Simulation summary

monoclinic Cs2KCdF6 in C2/m, monoclinic, neutral vacancy on the Cs sublattice, 30-atom supercell, elemental reference states by PET-OMAD-S (machine-learned potential) (remark: doubtful) → formation energy E_f 5.91 eV
tetragonal Ti2AlSn in P4/mmm, tetragonal, neutral Al self-interstitial, 32-atom supercell, elemental reference states by hybrid DFT (HSE06) (remark: doubtful: it includes the strain energy of another functional's geometry) → formation energy E_f 3.50 eV
monoclinic Hf6TiC5N2 in Cm, monoclinic, neutral vacancy on the N sublattice (next to 6 Hf), 42-atom supercell, elemental reference states by r2SCAN+SOC (remark: doubtful: it includes the strain energy of another functional's geometry) → formation energy E_f 3.55 eV
CaBi2ZrO6 in R3, neutral Zr-on-Bi antisite (site 2 of 2), 30-atom cell, from the pure elements by mBEEF (remark: doubtful: it includes the strain energy of another functional's geometry) → formation energy E_f -5.32 eV
tetragonal La2Ni4AgP3 in P-4m2, tetragonal, neutral La antisite on the Ni site (site 1 of 3), 30-atom supercell, elemental reference states by hybrid DFT (HSE06) (remark: doubtful: it includes the strain energy of another functional's geometry) → formation energy E_f 2.16 eV
rhombohedral Pd3NiSb8 in R-3, rhombohedral, neutral Sb antisite on the Pd site, 24-atom supercell, elemental reference states by PET-OMAD-S (machine-learned potential) → formation energy E_f 1.90 eV
RbK3Na2As2 in P3m1, neutral Na vacancy (site 2 of 2), 32-atom cell, from the pure elements by r2SCAN+rVV10 → formation energy E_f 1.41 eV
trigonal GaBNP in P3m1, trigonal, neutral B antisite on the Ga site, 36-atom supercell, elemental reference states by SCAN+rVV10 → formation energy E_f 0.90 eV
Bi3PS3 in P21/m, neutral Bi-on-P antisite, 28-atom cell, from the pure elements by DFT (LDA) (remark: doubtful: it includes the strain energy of another functional's geometry) → formation energy E_f 0.29 eV
NbNi2Al in P63/mmc, neutral Ni-on-Nb antisite, 32-atom cell, from the pure elements by DFT (LDA) (remark: doubtful: it includes the strain energy of another functional's geometry) → formation energy E_f 2.00 eV
hexagonal BaAu3Ga2 in P6/mmm, hexagonal, neutral H at an interstitial site, 36-atom supercell, elemental reference states by DFT (r2SCAN) → formation energy E_f 0.34 eV
trigonal Y2Pt3PdGa2 in P3m1, trigonal, neutral vacancy on the Y sublattice (next to 6 Ga, 1 Pd and 7 Pt), 32-atom supercell, elemental reference states by PET-MAD-S 1.6 (machine-learned potential) → formation energy E_f 4.91 eV
tetragonal Ta3Pd2 in I4/mmm, tetragonal, neutral vacancy on the Pd sublattice, Pd-rich case, periodic cell with 25 atoms by PET-OMat-S (machine-learned potential) → formation energy E_f 2.16 eV
trigonal CsGeO6I in P312, trigonal, neutral I self-interstitial, 27-atom supercell, elemental reference states by DFT (r2SCAN) → formation energy E_f 2.46 eV
rhombohedral Ca4MgSe5 in R-3m, rhombohedral, neutral O at an interstitial site, 30-atom supercell, elemental reference states by r2SCAN+D3(BJ) → formation energy E_f -1.19 eV
tetragonal Ba2Mg4GaSn3 in P-4m2, tetragonal, neutral vacancy on the Mg sublattice (site 2 of 3), 30-atom supercell, elemental reference states by SevenNet-0 (machine-learned potential) (remark: doubtful: the cell's symmetry or starting geometry may have kept it from a lower structure) → formation energy E_f 1.02 eV